Computed values

With r²SCAN+rVV10, we obtain for Pb2HgO2I2 in C2/m a layer exfoliation energy of 24.7 meV/Å^2.